First-principles data

GaMgF5 (C2221) | G0W0 with the Bethe-Salpeter equation (from r²SCAN) | energy of the lowest-lying direct excitonic state at the G₀W₀+BSE level 9.52 eV | computed Eb of the optical-gap exciton 1.64 eV
half-Heusler SnPdZr | r²SCANh | net spin moment 0.00 μ_B/atom
stannite InZn2CuSe4 | r²SCAN+rVV10 | crystal density 5.57 g/cc | energy relative to competing phases 5 meV atom⁻¹ | cohesive energy per atom 3.30 eV atom⁻¹
Heusler InCu2Sc (Fm-3m) | r²SCAN+rVV10 | heat of formation -0.36 eV atom⁻¹